Calculated properties

According to DFT-r2SCAN, NiAl(110)/SiO2(0001) coincidence interface (α-quartz, O-terminated), Co on Ni site (1 solute per 1.74 nm², 15:8 surface unit cell match, twist angle 30°, SiO2 strain 2.9% and 0.8%) (remark: not checked against measurements; an idealized interface, with no sites tried inside the SiO2; the partner has distorted; the conductor would break within itself first; the fracture surfaces are metastable; the bare oxygen-rich face may have a lower form) has a surface segregation energy of a substitutional solute from bulk NiAl onto the NiAl fracture surface (< 0 when bound) of -0.01 eV.